Simulation summary

RhCd [Pm-3m, No. 221] | r2SCAN | shear modulus: 55 GPa | Young's modulus (Y): 147 GPa
RbBiS<sub>2</sub> [R-3m, No. 166] | r2SCAN+rVV10 | shear modulus: 25 GPa | Young's modulus (Y): 63 GPa
BaEuMg2Ag2 [Pmn21] | PBE | shear modulus: 13 GPa | Young's modulus (Y): 35 GPa
GdNiGa<sub>4</sub> [Cmcm, No. 63] | r2SCAN+rVV10 | shear modulus: 55 GPa | Young's modulus (Y): 139 GPa
K2Ti5O8N2 [Cm] | r2SCAN+rVV10 | shear modulus: 53 GPa | Young's modulus (Y): 132 GPa
KGdPdO<sub>3</sub> [C2/m, No. 12] | r2SCAN+rVV10 | shear modulus: 51 GPa | Young's modulus (Y): 128 GPa
La5V4N10 [I4/mmm] | PBE | shear modulus: 94 GPa | Young's modulus (Y): 233 GPa
VIrB [Pnma] | r2SCAN | shear modulus: 127 GPa | Young's modulus (Y): 333 GPa
MgSi4B2 [Cmcm] | PBE | shear modulus: 77 GPa | Young's modulus (Y): 186 GPa
Li<sub>3</sub>Sc<sub>3</sub>Nb<sub>2</sub>C<sub>4</sub> [R-3m, No. 166] | r2SCAN | shear modulus: 37 GPa | Young's modulus (Y): 92 GPa
MgZr [Pm-3m, No. 221] | r2SCAN | shear modulus: 34 GPa | Young's modulus (Y): 88 GPa
GdPt<sub>5</sub> [F-43m, No. 216] | PBE | shear modulus: 70 GPa | Young's modulus (Y): 187 GPa
LuMgPb [P-62m, No. 189], treated as non-magnetic | r2SCAN | shear modulus: 22.1 GPa | Young's modulus (Y): 58.9 GPa
Li<sub>3</sub>SiB<sub>2</sub>C<sub>2</sub> [P3m1, No. 156] | r2SCAN | shear modulus: 87 GPa | Young's modulus (Y): 211 GPa
Sr<sub>2</sub>Rh<sub>3</sub>CuP<sub>4</sub> [P-4m2, No. 115] | r2SCAN | shear modulus: 34 GPa | Young's modulus (Y): 90 GPa
perovskite CeTaN<sub>3</sub> [Pnma, No. 62] | PBE | shear modulus: 120.3 GPa | Young's modulus (Y): 307 GPa
K<sub>2</sub>LaIO<sub>6</sub> [Fm-3m, No. 225] | r2SCAN+rVV10 | shear modulus: 60 GPa | Young's modulus (Y): 154 GPa
RbMoAs [P6<sub>3</sub>/m, No. 176] | r2SCAN | shear modulus: 10 GPa | Young's modulus (Y): 24 GPa
NaBaAu<sub>2</sub>Sb<sub>2</sub> [P-3m1, No. 164] | r2SCAN+rVV10 | shear modulus: 21 GPa | Young's modulus (Y): 53 GPa
Nb<sub>2</sub>CH [P3m1, No. 156] | r2SCAN | shear modulus: 113 GPa | Young's modulus (Y): 291 GPa
Os2Si [Fm-3m] | r2SCAN | shear modulus: 25 GPa | Young's modulus (Y): 74 GPa
Tl<sub>2</sub>Ca<sub>2</sub>O<sub>5</sub> [Cmcm, No. 63] | r2SCAN | shear modulus: 43 GPa | Young's modulus (Y): 114 GPa
NaRh6AlSi3 [P-6m2] | r2SCAN | shear modulus: 69 GPa | Young's modulus (Y): 184 GPa
TlHgF2 [P4/nmm] | r2SCAN+rVV10 | shear modulus: 14 GPa | Young's modulus (Y): 35 GPa